1. protonolysis reaction Ta(CH3)3Cl2(g) + HI(g) → Ta(CH3)2Cl2I(g) + CH4(g): r2SCAN-D4//ωB97X-D3(BJ) (remark: the same calculation in ωB97M-V missed its lab check on transition metals' reaction enthalpies) enthalpy of reaction at 298 K -142.3 kJ mol⁻¹
2. first TS of aqueous H2O2-mediated Si-Si bond oxidation in the silicon model cluster Si(SiH3)2(OH)-SiH3, 4 further explicit waters, etchant at 1 mol/L, multistep oxidation; at this point: Si-O forms and H transfer: B3LYP-D4/C-PCM distance between the central Si and the leaving Si 2.364 angstrom, imaginary-mode frequency ν_i (magnitude) 306 cm^-1, bond-forming Si–O distance 2.055 angstrom, ∠(incoming group···central atom–leaving group) 84 deg
3. the aqueous cleavage of the Ti-N bond of Ti(OOH)(OH)2-NHTi(OH)3 (a cluster model of titanium nitride in peroxide) by water, 3 further explicit waters, in pure water, hydrolysis: ωB97M-V/SMD//B3LYP-D4 (remark: this method missed its lab check; the change with temperature is unreliable; the metal has fewer neighbors than in many solids, so may react far more easily than its film; the metal may hold too few waters; ωB97M-V's barriers on metals are below measured ones; forms with a further bridge, which can be much lower, were left out) free energy of activation ΔG_act (80 °C, max. rise from reactants or any prior minimum) 26.7 kJ mol⁻¹, log10 of the pseudo-first-order Eyring rate constant per bond in s⁻¹ at 80 °C in pure water 8.9
4. H-terminated 4H-SiC(000-1) (one H per top C atom) after adsorption of 1.0 HF per nm², removal of one surface atom as SiF(g), 0.98 nm² cell: rev-vdW-DF2//r2SCAN+rVV10 (remark: not checked against measurements; a rebuilt layer, which a real surface needn't reach; an upper bound; on the hexagonally stacked one of this polytype's two terraces) removal energy of the most easily removed site found, with surface species providing any ligands 8.93 eV